r2SCAN+rVV10//PBE0-D3(BJ) predicts that the gas-phase reaction Al(CH3CH(CH2)CH3)2Cl → Al(CH3CH(CH2)CH3)(CH3)Cl + CH3CHCH2 (remark: not checked against measurements) has a reaction enthalpy at 298 K of 81.7 kJ mol⁻¹.

ωB97M(2)//PBE0-D3(BJ) gives the gas-phase reaction Zr(iBu)(OMe)3 → ZrH(OMe)3 + Me2C=CH2 (remark: not checked against measurements) a reaction enthalpy at 298 K of 100.8 kJ mol⁻¹.

PW6B95-D3(BJ)//ωB97X-D3(BJ) predicts that the gas-phase abstraction Ni(dmap)2 + OH → Ni(CH3N(CH3)CH2C(CH3)O)(dmap) + H2O (dmap: 1-dimethylamino-2-propoxide) (remark: the same calculation in ωB97M-V missed its lab check on transition metals' reaction enthalpies) has an enthalpy of reaction at 298 K of -157.7 kJ mol⁻¹.

PBE0-D3(BJ)//ωB97X-D3(BJ) predicts that the gas-phase reaction HfCpCl3 + B(OH)(OSiH3)2 → Hf(OB(OSiH3)2)Cl3 + CpH (second reactant: a molecular model of boron's hydroxyl; surface modeled: silica) (remark: not checked against measurements) has an enthalpy of reaction at 298 K of 31.5 kJ mol⁻¹.

ωB97M-V//ωB97X-D3(BJ) predicts that the homogeneous gas reaction in which Ir(CH2CHCH2)(CO)3 oxidatively adds SiH2Cl2 to afford Ir(CH2CHCH2)(SiH2Cl)Cl(CO)3 (remark: this method missed its lab check on transition metals' reaction enthalpies) has an enthalpy of reaction at 298 K of 10.0 kJ mol⁻¹, a ΔG_rxn (100 °C, 1 bar) of 71.2 kJ mol⁻¹, a ΔG_rxn (200 °C, 1 bar) of 88.4 kJ mol⁻¹, a ΔG_rxn (300 °C, 1 bar) of 105.5 kJ mol⁻¹ and a ΔG_rxn (400 °C, 1 bar) of 122.5 kJ mol⁻¹.

r2SCAN-D4//ωB97X-D3(BJ) predicts that the gas-phase abstraction Mo(PhEt)2 + H → Mo(cyclo[C(CHCH3)CHCHCHCHCH])(PhEt) + H2 (PhEt: ethylbenzene) (remark: the same calculation in ωB97M-V missed its lab check on transition metals' reaction enthalpies) has an enthalpy of reaction at 298 K of -85.5 kJ mol⁻¹.

PW6B95-D3(BJ)//ωB97X-D3(BJ) predicts that the gas-phase abstraction Ru(cymene)(tmm) + OH → Ru(cyclo[C(CH(CH3)2)CHCHC(CH2)CHCH])(tmm) + H2O (cymene: p-cymene, tmm: trimethylenemethane) (remark: the same calculation in ωB97M-V missed its lab check on transition metals' reaction enthalpies) has an enthalpy of reaction at 298 K of -113.6 kJ mol⁻¹.

r2SCAN-D4//PBE0-D3(BJ) predicts that the gas-phase reaction Mo(NMe2)4 + SiH4 → MoH(NMe2)3 + SiH3(NMe2) (remark: not checked against measurements; a ground state's spin is unsure) has a reaction enthalpy at 298 K of 34.2 kJ mol⁻¹.

PW6B95-D3(BJ)//ωB97X-D3(BJ) predicts that the gas-phase abstraction NiCl2 + CH3 → NiCl + CH3Cl (remark: the same calculation in ωB97M-V missed its lab check on transition metals' reaction enthalpies) has an enthalpy of reaction at 298 K of -3.4 kJ mol⁻¹.

PW6B95-D3(BJ)//ωB97X-D3(BJ) gives the ligand-exchange pathway from MoO2Br2 + AlH3 to MoH(O)2Br + AlH2Br in the gas phase (remark: not checked against measurements) an enthalpy of reaction at 298 K of -25.0 kJ mol⁻¹.

CCSD(T)//PBE0-D3(BJ) predicts that the gas-phase reaction SiH3(StBu) → SiH2 + tBuSH (remark: not checked against measurements) has a reaction enthalpy at 298 K of 272.0 kJ mol⁻¹.

ωB97M-V//PBE0-D3(BJ) predicts that the gas-phase reaction tmeda → 2 CH3N(CH2)CH3 (tmeda: tetramethylethylenediamine) (remark: not checked against measurements) has a reaction enthalpy at 298 K of 293.9 kJ mol⁻¹.